Relaxed structures from a DFT study of an ordered monolayer of the thiol C11H25NS (R-SH → RS* + ½ H2, R = 11-aminoundecyl) on bare Ni(111)

They can include metastable forms, forms that only their symmetry keeps from distorting, and reference structures, such as a clean host or a free molecule. Many lattices were held, and may come from another functional. Learned potentials proposed many of the starting structures, and made any amorphous part.

A slab (22 C, 48 H, 2 N, 28 Ni and 2 S atoms, net moment 17.2 μB), relaxed in rev-vdW-DF2 with the first 14 atoms held:
102
Lattice="-8.576 -2.122 0 0 -4.244 0 0 0 42" pbc="T T F"
Ni -6.126 -4.951 1
Ni -3.675 -4.951 1
Ni -7.351 -2.829 1
Ni -4.901 -2.829 1
Ni -2.45 -2.829 1
Ni 0 -2.829 1
Ni -1.225 -0.707 1
Ni -7.351 -5.659 3.001
Ni -6.126 -3.537 3.001
Ni -3.675 -3.537 3.001
Ni -1.225 -3.537 3.001
Ni -4.901 -1.415 3.001
Ni -2.45 -1.415 3.001
Ni 0 -1.415 3.001
Ni -7.35 -4.24 5.019
Ni -4.904 -4.249 5.012
Ni -2.45 -4.246 5.007
Ni -6.129 -2.111 5.039
Ni -3.679 -2.138 5.032
Ni -1.236 -2.123 5.024
Ni 0 -0.011 5.028
Ni -3.697 -4.987 6.992
Ni -4.915 -2.838 7.034
Ni -0.015 -2.826 6.967
Ni -6.109 -4.959 7.091
Ni -7.385 -2.787 7.075
Ni -2.472 -2.846 7.102
Ni -1.224 -0.734 7.065
S -2.202 -4.186 8.813
S -6.453 -3.647 8.826
H -4.655 -2.059 9.453
H -0.283 -2.864 9.573
C -5.24 -2.822 9.996
C -0.944 -3.602 10.058
H -4.552 -3.632 10.291
H -0.342 -0.249 10.309
H -6.58 -5.609 10.852
H -2.209 -2.116 10.97
C -5.977 -2.228 11.19
C -1.656 -3.026 11.271
H -2.415 -3.748 11.631
H -6.688 -2.974 11.593
H -4.269 -1.084 11.891
H -8.488 -4.126 12.047
C -5.009 -1.8 12.301
C -0.687 -2.707 12.41
H -4.426 -2.681 12.632
H -0.15 -3.629 12.703
H -6.248 -4.507 13.201
H -1.905 -1.18 13.342
C -5.705 -5.42 13.512
C -1.381 -2.111 13.633
H -6.481 -1.874 13.887
H -2.172 -2.807 13.979
H -3.963 -4.39 14.283
H -8.206 -3.254 14.437
C -4.745 -5.081 14.655
C -0.425 -1.82 14.786
H -4.212 -1.755 14.968
H -8.484 -4.877 15.079
H -5.953 -3.53 15.568
H -1.632 -4.527 15.713
C -5.431 -4.458 15.872
C -1.114 -1.216 16.007
H -6.224 -5.144 16.233
H -1.909 -1.905 16.357
H -3.686 -3.456 16.669
H -7.94 -2.357 16.815
C -4.475 -4.149 17.024
C -0.159 -0.924 17.162
H -3.95 -5.076 17.324
H -8.218 -3.98 17.455
H -5.688 -2.611 17.951
H -1.377 -3.636 18.084
C -5.168 -3.544 18.245
C -0.853 -0.322 18.382
H -5.963 -4.235 18.59
H -1.645 -1.015 18.728
H -3.439 -2.541 19.075
H -7.703 -5.676 19.206
C -4.222 -3.251 19.409
C -8.483 -2.143 19.543
H -3.688 -4.18 19.689
H -7.946 -3.068 19.828
H -5.477 -1.763 20.363
H -1.171 -2.777 20.477
C -4.937 -2.691 20.638
C -0.625 -3.696 20.766
H -5.712 -3.405 20.976
H -1.396 -4.409 21.113
H -3.236 -1.665 21.483
H -7.5 -4.772 21.593
C -4.006 -2.402 21.811
C -8.271 -5.502 21.932
H -3.454 -3.317 22.086
H -7.72 -2.167 22.231
H -5.172 -5.285 22.842
H -0.869 -1.995 22.918
N -4.766 -1.971 22.99
N -0.461 -2.918 23.097
H -4.149 -1.89 23.802
H -8.422 -4.929 23.907

A slab (22 C, 48 H, 2 N, 28 Ni and 2 S atoms, net moment 17.2 μB), relaxed in rev-vdW-DF2 with the first 14 atoms held:
102
Lattice="-8.576 -2.122 0 0 -4.244 0 0 0 42" pbc="T T F"
Ni -6.126 -4.951 1
Ni -3.675 -4.951 1
Ni -7.351 -2.829 1
Ni -4.901 -2.829 1
Ni -2.45 -2.829 1
Ni 0 -2.829 1
Ni -1.225 -0.707 1
Ni -7.351 -5.659 3.001
Ni -6.126 -3.537 3.001
Ni -3.675 -3.537 3.001
Ni -1.225 -3.537 3.001
Ni -4.901 -1.415 3.001
Ni -2.45 -1.415 3.001
Ni 0 -1.415 3.001
Ni -2.45 -4.262 5.03
Ni -7.346 -4.248 5.02
Ni -4.897 -4.242 5.02
Ni 0 -4.232 5.026
Ni -6.126 -2.115 5.018
Ni -3.686 -2.132 5.025
Ni -1.22 -2.122 5.011
Ni -7.348 -2.802 6.984
Ni -2.452 -2.843 6.966
Ni -8.573 -4.955 7.088
Ni -3.664 -4.991 7.072
Ni -6.119 -4.949 7.055
Ni -4.924 -2.837 7.086
Ni -1.253 -0.699 7.065
S -4.688 -4.216 8.822
S -0.29 -1.516 8.81
H -2.157 -2.947 9.512
H -6.417 -1.628 9.468
C -5.866 -5.082 10.005
C -1.554 -2.172 10.017
H -6.586 -4.297 10.29
H -2.213 -1.319 10.255
H -0.223 -3.585 10.946
H -4.463 -2.225 10.874
C -0.838 -2.714 11.242
C -5.109 -1.39 11.204
H -4.439 -4.853 11.612
H -0.134 -1.948 11.625
H -6.751 -2.632 11.893
H -2.503 -3.881 11.988
C -6.064 -1.866 12.305
C -1.803 -3.108 12.361
H -6.707 -5.264 12.616
H -2.427 -2.235 12.632
H -4.728 -3.298 13.233
H -0.464 -0.259 13.331
C -5.347 -2.432 13.532
C -1.082 -3.626 13.603
H -4.638 -1.672 13.918
H -0.372 -2.852 13.958
H -7.001 -3.613 14.279
H -2.736 -4.775 14.389
C -2.026 -4 14.742
C -6.295 -2.847 14.658
H -6.919 -1.98 14.949
H -2.643 -3.122 15.011
H -4.946 -4.254 15.603
H -0.684 -1.147 15.715
C -5.577 -3.392 15.893
C -1.301 -4.512 15.985
H -0.59 -3.738 16.335
H -4.878 -2.621 16.275
H -7.206 -4.603 16.645
H -2.955 -1.413 16.777
C -6.522 -3.814 17.019
C -2.242 -0.64 17.129
H -7.168 -2.961 17.296
H -2.857 -4.004 17.4
H -5.128 -5.161 17.984
H -0.9 -2.033 18.094
C -5.798 -4.327 18.265
C -1.514 -1.154 18.368
H -5.137 -3.526 18.654
H -0.8 -0.381 18.716
H -7.369 -5.62 18.997
H -3.162 -2.3 19.168
C -6.739 -4.79 19.377
C -2.448 -1.527 19.518
H -7.439 -3.973 19.632
H -3.061 -4.891 19.79
H -5.261 -1.774 20.37
H -1.096 -2.921 20.481
C -6.011 -5.252 20.641
C -1.706 -2.04 20.749
H -5.441 -4.404 21.071
H -1.004 -1.26 21.105
H -7.499 -2.437 21.267
H -3.327 -3.206 21.569
C -6.943 -5.832 21.709
C -2.625 -2.417 21.904
H -7.706 -5.092 21.998
H -3.239 -1.531 22.175
H -5.438 -2.573 22.716
N -6.294 -2.057 22.939
N -1.845 -2.959 23.023
H -1.204 -2.241 23.377
H -6.019 -5.505 23.52
H -2.453 -3.214 23.805

A slab (22 C, 48 H, 2 N, 28 Ni and 2 S atoms, net moment 17.3 μB), relaxed in rev-vdW-DF2 with the first 14 atoms held:
102
Lattice="-8.576 -2.122 0 0 -4.244 0 0 0 42" pbc="T T F"
Ni -6.126 -4.951 1
Ni -3.675 -4.951 1
Ni -7.351 -2.829 1
Ni -4.901 -2.829 1
Ni -2.45 -2.829 1
Ni 0 -2.829 1
Ni -1.225 -0.707 1
Ni -7.351 -5.659 3.001
Ni -6.126 -3.537 3.001
Ni -3.675 -3.537 3.001
Ni -1.225 -3.537 3.001
Ni -4.901 -1.415 3.001
Ni -2.45 -1.415 3.001
Ni 0 -1.415 3.001
Ni -4.905 -4.252 5.017
Ni -7.349 -4.244 5.017
Ni -2.448 -4.25 5.013
Ni -8.571 -2.137 5.032
Ni -6.134 -2.112 5.043
Ni -3.673 -2.127 5.027
Ni -1.234 -2.128 5.031
Ni -3.714 -4.985 7.039
Ni -0.005 -2.85 6.975
Ni -4.911 -2.827 6.985
Ni -6.117 -4.961 7.117
Ni -2.473 -2.858 7.09
Ni -7.369 -2.835 7.108
Ni -1.205 -0.737 7.076
S -2.349 -4.275 8.767
S -6.844 -3.934 8.91
H -4.919 -2.482 9.453
H -0.765 -2.717 9.766
C -5.75 -2.92 10.036
C -1.549 -3.361 10.191
H -6.407 -2.092 10.353
H -2.354 -2.725 10.594
H -0.226 -0.715 10.781
H -4.473 -4.437 10.881
C -1.002 -4.318 11.24
C -5.252 -3.732 11.225
H -6.079 -4.35 11.627
H -1.806 -0.749 11.589
H -3.911 -2.186 11.956
H -8.187 -5.013 12.073
C -0.418 -3.556 12.434
C -4.706 -2.846 12.353
H -5.509 -2.169 12.703
H -1.194 -2.891 12.857
H -7.674 -3.007 13.134
H -3.363 -4.323 13.189
C -4.16 -3.641 13.54
C -8.451 -2.335 13.546
H -4.961 -4.294 13.94
H -0.684 -0.873 13.913
H -2.82 -2.107 14.273
H -7.059 -5.135 14.351
C -7.872 -5.79 14.721
C -3.615 -2.767 14.671
H -4.413 -2.092 15.034
H -0.072 -2.986 15.118
H -2.263 -4.25 15.48
H -6.564 -3.103 15.468
C -3.058 -3.572 15.847
C -7.337 -2.415 15.86
H -3.853 -4.229 16.248
H -8.152 -3.062 16.241
H -5.936 -5.207 16.634
H -1.703 -2.051 16.579
C -6.753 -5.848 17.017
C -2.499 -2.709 16.979
H -3.291 -2.031 17.35
H -7.524 -5.153 17.402
H -1.152 -4.202 17.776
H -5.444 -3.146 17.787
C -1.942 -3.522 18.147
C -6.222 -2.457 18.169
H -2.74 -4.178 18.547
H -7.035 -3.103 18.553
H -4.841 -5.223 18.935
H -0.574 -2.019 18.885
C -1.381 -2.666 19.281
C -5.647 -1.633 19.322
H -2.168 -1.979 19.646
H -6.429 -5.198 19.71
H -0.044 -4.167 20.104
H -4.303 -3.154 20.098
C -0.844 -3.488 20.452
C -5.101 -2.484 20.468
H -1.655 -4.129 20.847
H -5.908 -3.135 20.854
H -8.07 -4.1 21.227
H -3.755 -0.98 21.261
C -0.307 -2.631 21.59
C -4.554 -1.652 21.621
H -1.121 -1.962 21.938
H -5.37 -5.248 22.003
N -8.33 -5.593 22.668
N -3.967 -2.515 22.663
H -0.506 -4.035 23.077
H -4.701 -3.107 23.065
H -7.975 -4.998 23.422
H -3.61 -1.938 23.43

A slab (11 C, 24 H, 1 N, 16 Ni and 1 S atoms, net moment 10.1 μB), relaxed in rev-vdW-DF2 with the first 8 atoms held:
53
Lattice="-2.4503 4.244 0 -4.9006 0 0 0 0 42" pbc="T T F"
Ni -4.901 1.415 1
Ni -2.45 1.415 1
Ni -6.126 3.537 1
Ni -3.675 3.537 1
Ni -3.675 0.707 3.001
Ni -1.225 0.707 3.001
Ni -4.901 2.829 3.001
Ni -2.45 2.829 3.001
Ni -4.9 0.005 5.05
Ni -6.123 2.125 5.013
Ni -3.674 2.124 5.007
Ni -4.9 4.239 5.016
Ni -2.45 1.409 6.981
Ni -4.896 1.41 7.063
Ni -6.175 3.548 7.078
Ni -3.639 3.543 7.064
S -4.95 2.86 8.715
H -0.872 0.888 9.904
H -3.302 0.852 10.228
C -5.235 1.793 10.229
C -3.911 1.481 10.905
H -5.892 2.398 10.876
H -3.348 2.423 11.054
H -7.136 4.098 12.113
C -4.102 0.784 12.255
H -4.625 4.043 12.298
H -4.714 1.425 12.918
C -2.783 0.455 12.951
H -2.193 1.385 13.072
H -6.008 3.108 14.199
C -5.417 4.038 14.316
H -3.493 3.05 14.372
H -3.575 0.454 14.964
C -4.1 3.715 15.018
H -1.059 0.401 15.129
H -4.873 2.134 16.28
H -2.354 2.085 16.445
C -4.282 3.065 16.389
H -4.888 3.73 17.034
C -2.964 2.747 17.089
H -2.377 3.68 17.199
H -3.704 1.15 18.345
H -1.185 1.177 18.529
C -3.141 2.098 18.462
H -3.773 2.742 19.102
C -1.817 1.824 19.168
H -6.157 2.769 19.292
H -2.512 0.201 20.419
C -1.98 1.173 20.538
H -4.966 0.417 20.667
N -0.676 1.042 21.202
H -2.628 1.805 21.171
H -0.785 0.615 22.125

A slab (11 C, 24 H, 1 N, 16 Ni and 1 S atoms, net moment 9.8 μB), relaxed in rev-vdW-DF2 with the first 8 atoms held:
53
Lattice="-4.9006 0 0 0 -4.244 0 0 0 42" pbc="T T F"
Ni -2.45 -2.829 1
Ni 0 -2.829 1
Ni -3.675 -0.707 1
Ni -1.225 -0.707 1
Ni -3.675 -3.537 3.001
Ni -1.225 -3.537 3.001
Ni -2.45 -1.415 3.001
Ni 0 -1.415 3.001
Ni -4.899 -4.239 5.012
Ni -2.445 -4.239 5.014
Ni -3.672 -2.127 5.036
Ni -1.222 -2.113 5.043
Ni -3.669 -0.716 6.996
Ni -4.852 -2.817 7.072
Ni -2.489 -2.817 7.077
Ni -1.216 -0.703 7.059
S -1.239 -3.508 8.707
H -4.392 -1.314 10.124
H -1.974 -1.141 10.069
C -1.358 -0.253 10.286
C -4.887 -0.617 10.828
H -4.257 -3.952 10.871
H -1.902 -3.835 10.982
H -3.094 -2.266 12.227
H -0.712 -2.162 12.165
C -0.1 -1.241 12.223
C -3.66 -1.568 12.875
H -3.048 -0.648 12.938
H -0.661 -0.551 12.883
H -4.427 -3.091 14.208
H -1.911 -3.205 14.32
C -3.812 -2.173 14.271
H -4.386 -1.472 14.909
C -2.485 -2.498 14.952
H -1.869 -1.58 15.013
H -3.267 -4.009 16.291
H -0.749 -4.118 16.414
C -2.651 -3.091 16.351
C -1.328 -3.412 17.041
H -3.228 -2.384 16.98
H -0.715 -2.491 17.101
C -1.498 -3.999 18.442
H -2.089 -0.689 18.378
H -4.476 -0.746 18.536
H -2.098 -3.308 19.063
C -0.172 -0.036 19.144
H -4.474 -3.352 19.201
H -0.94 -1.53 20.501
C -0.336 -0.597 20.552
H -3.405 -1.527 20.708
H -0.917 -4.13 21.165
N -3.925 -0.786 21.189
H -4.04 -1.11 22.152

A slab (11 C, 24 H, 1 N, 16 Ni and 1 S atoms, net moment 10.1 μB), relaxed in rev-vdW-DF2 with the first 8 atoms held:
53
Lattice="-2.4503 4.244 0 -4.9006 0 0 0 0 42" pbc="T T F"
Ni -4.901 1.415 1
Ni -2.45 1.415 1
Ni -6.126 3.537 1
Ni -3.675 3.537 1
Ni -3.675 0.707 3.001
Ni -1.225 0.707 3.001
Ni -4.901 2.829 3.001
Ni -2.45 2.829 3.001
Ni -4.896 0.003 5.035
Ni -2.458 0.001 5.019
Ni -6.123 2.121 5.012
Ni -3.677 2.117 5.009
Ni -2.47 1.4 7.018
Ni -3.683 3.529 6.975
Ni -4.885 1.388 7.091
Ni -6.147 3.544 7.09
S -5.902 2.235 8.794
H -4.285 3.828 9.72
C -4.908 3.032 10.162
H -3.26 1.66 10.264
H -5.671 3.497 10.809
C -4.083 2.003 10.916
H -4.706 1.115 11.136
H -2.973 3.505 12.022
C -3.527 2.569 12.226
H -1.738 1.359 12.321
H -4.367 2.853 12.888
C -2.611 1.594 12.96
H -3.144 0.633 13.106
H -6.527 3.089 14.178
C -2.136 2.116 14.315
H -5.211 0.957 14.414
C -1.199 1.157 15.045
H -3.015 2.325 14.955
H -1.704 0.178 15.168
H -5.153 2.651 16.294
C -5.653 1.67 16.414
H -3.814 0.539 16.526
H -1.644 1.863 17.041
C -4.716 0.712 17.145
H -2.758 3.967 17.24
C -4.299 1.199 18.532
H -3.838 2.202 18.451
H -2.411 0.132 18.627
C -3.33 0.25 19.231
H -5.201 1.32 19.161
H -6.243 3.489 19.296
C -2.948 0.707 20.633
H -2.529 1.729 20.588
H -3.875 0.762 21.244
H -4.705 3.091 21.187
N -4.374 4.061 21.204
H -1.745 0.048 22.184

A slab (11 C, 24 H, 1 N, 20 Ni and 1 S atoms, net moment 12.4 μB), relaxed in rev-vdW-DF2 with the first 10 atoms held:
57
Lattice="-6.1257 2.122 0 0 -4.244 0 0 0 42" pbc="T T F"
Ni -2.45 -2.829 1
Ni 0 -2.829 1
Ni -3.675 -0.707 1
Ni -1.225 -0.707 1
Ni -4.901 1.415 1
Ni -1.225 -3.537 3.001
Ni -4.901 -1.415 3.001
Ni -2.45 -1.415 3.001
Ni 0 -1.415 3.001
Ni -3.675 0.707 3.001
Ni -3.679 -2.13 5.014
Ni -1.228 -2.127 5.013
Ni -4.906 -0.01 5.016
Ni -2.448 0.003 5.034
Ni -0.012 0.001 5.032
Ni -3.692 -0.716 7.001
Ni -4.898 1.403 6.997
Ni -2.509 -2.857 7.075
Ni -6.082 -0.738 7.081
Ni -1.238 -0.727 7.063
S -1.17 -2.16 8.72
H -5.083 -2.275 9.613
H -1.362 -0.267 10.211
C -0.746 -1.183 10.252
H -4.792 0.342 10.256
C -5.396 1.258 10.404
H -1.097 -1.819 11.08
H -3.396 -1.213 11.34
C -5.14 -2.403 11.798
H -3.03 -2.868 11.855
H -5.792 -1.519 11.953
C -3.692 -2.001 12.058
H -5.45 1.103 12.562
H -1.758 -0.256 13.132
C -3.481 -1.516 13.494
H -1.358 -1.916 13.593
H -4.171 -0.671 13.696
C -2.053 -1.08 13.81
H -3.778 -2.32 14.194
H -0.149 -3.607 14.919
C -1.864 -0.637 15.261
H -5.868 1.09 15.335
H -2.56 0.198 15.482
C -0.437 -0.203 15.581
H -2.155 -1.461 15.94
H -4.627 -0.664 16.697
C -0.232 -4.039 17.041
H -4.23 -2.345 17.07
H -0.908 -3.196 17.286
C -4.914 -1.518 17.341
H -0.534 -0.631 17.7
H -3.001 0.036 18.521
C -4.672 -1.145 18.799
N -3.255 -0.822 19.022
H -5.368 -0.324 19.081
H -4.927 -2.007 19.442
H -3.078 -0.634 20.012

A slab (11 C, 24 H, 1 N, 20 Ni and 1 S atoms, net moment 12.4 μB), relaxed in rev-vdW-DF2 with the first 10 atoms held:
57
Lattice="-6.1257 2.122 0 0 -4.244 0 0 0 42" pbc="T T F"
Ni -2.45 -2.829 1
Ni 0 -2.829 1
Ni -3.675 -0.707 1
Ni -1.225 -0.707 1
Ni -4.901 1.415 1
Ni -1.225 -3.537 3.001
Ni -4.901 -1.415 3.001
Ni -2.45 -1.415 3.001
Ni 0 -1.415 3.001
Ni -3.675 0.707 3.001
Ni -3.677 -2.111 5.016
Ni -1.233 -2.121 5.036
Ni -4.898 -0.004 5.01
Ni -2.446 0.007 5.016
Ni -0.009 -0.009 5.024
Ni -6.1 -0.705 6.996
Ni -4.908 1.428 6.992
Ni -2.464 -2.8 7.059
Ni -3.686 -0.693 7.055
Ni -1.178 -0.73 7.092
S -2.418 -0.018 8.733
H -5.352 -0.872 9.507
H -3.169 -1.852 10.104
H -4.895 0.716 10.138
C -3.307 -0.762 10.197
C -4.771 -0.372 10.31
H -1.28 -2.952 11.11
H -2.734 -0.402 11.068
H -0.757 -1.38 11.718
C -5.325 -0.75 11.685
H -5.219 -1.841 11.842
C -0.656 -2.47 11.887
H -4.708 -0.274 12.473
H -3.273 -2.894 12.792
C -1.166 -2.827 13.282
H -2.72 -1.328 13.386
H -1.056 0.326 13.445
C -2.612 -2.418 13.543
H -0.514 -2.349 14.04
H -5.204 1.391 14.493
C -3.091 -2.774 14.949
H -4.644 -1.272 15.037
H -2.984 0.379 15.109
C -4.533 -2.359 15.223
H -2.426 -2.3 15.697
H -0.987 -0.614 16.184
C -5 1.567 16.643
H -0.414 -3.273 16.719
H -4.906 0.478 16.825
C -0.312 -0.114 16.907
H -4.319 -2.195 17.372
H -2.794 -0.287 17.89
C -0.789 -0.413 18.323
H -0.745 -1.509 18.502
N -2.132 0.151 18.539
H -0.103 -4.178 19.046
H -2.467 -0.084 19.477

A slab (11 C, 24 H, 1 N, 20 Ni and 1 S atoms, net moment 12.2 μB), relaxed in rev-vdW-DF2 with the first 10 atoms held:
57
Lattice="-6.1257 2.122 0 0 -4.244 0 0 0 42" pbc="T T F"
Ni -2.45 -2.829 1
Ni 0 -2.829 1
Ni -3.675 -0.707 1
Ni -1.225 -0.707 1
Ni -4.901 1.415 1
Ni -1.225 -3.537 3.001
Ni -4.901 -1.415 3.001
Ni -2.45 -1.415 3.001
Ni 0 -1.415 3.001
Ni -3.675 0.707 3.001
Ni -0.004 -4.239 5.017
Ni -3.668 -2.125 5.023
Ni -1.227 -2.114 5.045
Ni -4.911 -0.002 5.026
Ni -2.45 0.004 5.016
Ni -3.678 -0.71 7.007
Ni -4.894 1.412 7.005
Ni -2.512 -2.818 7.077
Ni -6.06 -0.694 7.083
Ni -1.226 -0.706 7.06
S -1.175 -3.507 8.704
H -5.149 0.836 9.671
H -1.438 -1.132 10.218
H -4.85 -1.775 10.29
C -0.81 -0.225 10.262
C -5.466 1.563 10.444
H -1.172 -3.814 11.071
H -3.483 -0.195 11.426
H -3.124 -2.78 11.932
C -5.234 1.001 11.851
H -5.891 0.122 12.011
C -3.789 0.6 12.132
H -5.551 1.755 12.598
H -1.848 -1.108 13.234
C -3.596 0.125 13.573
H -1.48 -3.689 13.719
H -4.279 -0.727 13.77
C -2.167 -0.294 13.913
H -3.914 0.93 14.265
H -0.231 -1.941 15.027
C -2.007 -0.751 15.363
H -2.686 -1.607 15.551
H -6.029 1.835 15.562
C -0.578 -1.153 15.723
H -2.343 0.057 16.041
H -4.721 -0.612 16.78
C -0.427 -1.651 17.161
H -1.076 -2.538 17.308
H -4.472 1.009 17.449
C -5.113 0.108 17.524
H -0.8 -0.879 17.861
H -3.117 -1.341 18.537
C -4.966 -0.502 18.923
H -5.611 -1.4 18.985
N -3.605 -0.881 19.311
H -3.059 -0.054 19.567
H -5.347 0.201 19.683
